Computed values

## Ti2NbB6 (titanium niobium boride) (#191)
r2SCAN results
DOS at the Fermi level: 0.22 per eV per atom

## Y2Pd4Ga3Ge (yttrium palladium gallium germanide) (#115)
r2SCAN results
4d-projected electron count per Y site in the occupied bands: 1.9
mean energy of the filled yttrium 4d states measured from the Fermi level: -2.49 eV
4d-projected electron count per Pd site in the occupied bands: 9.2
mean energy of the filled palladium 4d states measured from the Fermi level: -3.70 eV
4s-projected electron count per Ga site in the occupied bands: 1.2
mean energy of the filled gallium 4s states measured from the Fermi level: -6.86 eV

## Na4FePtO6 (sodium iron platinum oxide) (#5)
r2SCAN+U results
computed SOC-corrected band gap: 0.00 eV

## Na5AsS4Cl2 (#38)
r2SCAN+rVV10 results
average partial charge on sodium by Bader partitioning: 0.87 e
average partial charge on arsenic by Bader partitioning: 1.24 e
average partial charge on sulfur by Bader partitioning: -0.95 e
average partial charge on chlorine by Bader partitioning: -0.89 e

## Tl2ZnSiTe4 (I-42m)
r2SCAN+rVV10 results
basal-plane hole effective mass: 0.38 m_e
mh* along c: 3.5 m_e

## Cr3TeI7 (#156)
r2SCAN+U+rVV10 results
magnetic moment per atom: 0.82 μB per atom

## Hf2NbCu intermetallic (#123)
r2SCAN results
mean Bader atomic volume of hafnium: 16.8 Å^3
mean Bader atomic volume of niobium: 20.9 Å^3
mean Bader atomic volume of copper: 18.9 Å^3

## La2Ni2Cu3 (C2/m)
r2SCAN results
CIELAB lightness: 79
CIELAB red-green coordinate a*: -1
b* coordinate in CIELAB colour space: 1
C*ab: 1

## CaSc5In3 intermetallic (#193)
r2SCAN results
minimum Sc–In interatomic distance: 2.88 Å
Ca–Ca nearest-neighbor distance: 3.22 Å
Sc–Sc nearest-neighbor distance: 3.22 Å

## YbAgAuSi2 (I-4m2)
r2SCAN results
formation energy per atom: -0.47 eV atom⁻¹

## Fr2NaSbF6 (#225)
r2SCAN shifted to the HSE06 gap results
refractive index extrapolated to infinite wavelength: 1.66
ε∞: 2.76
589 nm refractive index: 1.69
Abbe's number: 37
lowest photon energy with direct absorption coefficient α_dir ≥ 1 μm⁻¹: 5.65 eV
computed absorption onset relative to the band gap: 0.18 eV

## Ba3FeUS6 (barium iron uranium sulfide) (#167)
r2SCAN+rVV10 shifted to the HSE06 gap results
computed absorption onset relative to the band gap: 0.08 eV
lowest photon energy with direct absorption coefficient α_dir ≥ 10 μm⁻¹: 2.85 eV
589 nm absorption coefficient due to k-conserving transitions: 0.00 per μm
ideal solar cell efficiency for a 0.5 μm thick absorber with direct absorption only: 12.1 %

## Sc3Ni6Ge2 (Im-3m)
r2SCAN results
CIELAB lightness: 83
CIELAB red-green coordinate a*: 4
b* coordinate in CIELAB colour space: 8
C*ab: 9

## Li4Mn3NbS8 (R-3m)
r2SCAN results
magnetic moment per atom: 0.88 μB per atom

## WMoSe4 (tungsten molybdenum selenide) (#35)
r2SCAN+rVV10 results
me*: 0.75 m_e

## Zn2HfF8 (zinc hafnium fluoride) (#12)
r2SCAN results
average partial charge on zinc by Bader partitioning: 1.55 e
average partial charge on hafnium by Bader partitioning: 2.93 e
average partial charge on fluorine by Bader partitioning: -0.75 e

## Cs2(C6HO4Cl2)2(C6H2O4Cl2)·6H2O (P-1)
r2SCAN+rVV10 results
average partial charge on cesium by Bader partitioning: 0.91 e
average partial charge on hydrogen by Bader partitioning: 0.65 e
average partial charge on carbon by Bader partitioning: 0.62 e
average partial charge on oxygen by Bader partitioning: -1.22 e
average partial charge on chlorine by Bader partitioning: -0.21 e

## calcium ferrate(IV) (CaFeO3) (#74)
r2SCAN+U results
cell volume per atom: 10.7 Å³ per atom

## NaCu2CoF6 (sodium copper cobalt fluoride) (#1)
r2SCAN+U results
spontaneous magnetization: 0.39 T
Fermi-level spin polarization: -100 %

## SrAg2InAl (Imm2)
r2SCAN results
R(450 nm): 64 %
R(550 nm): 69 %
R(633 nm): 69 %
R(650 nm): 68 %

## Sm3Si2O8Cl (#62)
r2SCAN results
5d-projected electron count per Sm site in the occupied bands: 1.2
normalized first moment of the occupied Sm 5d projected density of states about the VBM: -2.83 eV
3p-projected electron count per Si site in the occupied bands: 0.9
normalized first moment of the occupied Si 3p projected density of states about the VBM: -3.80 eV
2p-projected electron count per O site in the occupied bands: 5.0
normalized first moment of the occupied O 2p projected density of states about the VBM: -2.21 eV

## U2Tc3Si5 (P4/mnc)
r2SCAN results
bulk modulus: 163 GPa

## C6H4N2O4 (#14)
r2SCAN+rVV10 results
mh* along a: 2.6 m_e
effective mass of holes in the b direction: 31 m_e
hole effective mass mh* normal to the (001) plane: 43 m_e

## MnPt7 intermetallic (#225)
r2SCAN results
shear modulus μ: 70.9 GPa
E-modulus: 194 GPa
Poisson ratio (ν): 0.37
ρ_calc: 19.4 g/cm3
incompressibility K: 249 GPa
universal elastic anisotropy (AU): 0.22